First-principles data

Compound	System	Theory	Remark	Result
aqueous-phase reaction of F⁻ with SiH2(SiH3)-SiH3 (Si cluster model) that breaks the Si-Si bond	1 M etchant, no further explicit water, associative path	ωB97M-V/SMD//B3LYP-D4	this method missed its lab check; no saddle was found, so a constrained structure stands in for it; with so few waters the separated reactants lie too high, so the etchant seems too reactive	Gibbs energy of the first transition state relative to the separated reactants (Si-F forms, 25 °C) 0.6 kJ/mol; Gibbs energy of the second transition state relative to the separated reactants (Si-Si breaks, 25 °C) 24.4 kJ/mol
the aqueous cleavage of the Ga-O bond of Ga(OH)2(H2O)-OGa(OH)2(H2O) (a cluster model of Ga2O3) by F⁻	3 further explicit waters, etchant at 1 mol/L, a path on which the metal first binds the new group	LC-ωPBE-D3(BJ)/SMD//B3LYP-D4	this method missed its lab check; includes the metal's uptake of water; the metal may hold too few waters; forms with a further bridge, which can be much lower, were left out	Gibbs energy of the first transition state relative to the separated reactants (Ga-F forms, 25 °C) 32.6 kJ/mol
aqueous cleavage of the Si-O bond of Si(OSi(OH)3)2F-OSi(OH)3 (a cluster model of SiO2) by OH⁻	3 additional explicit water molecules, 1 M etchant, associative mechanism	ωB97M-V/SMD//B3LYP-D4	this method missed its lab check; no saddle was found, so a constrained structure stands in for it	Gibbs energy of the first transition state relative to the separated reactants (Si-O forms, 25 °C) 3.8 kJ/mol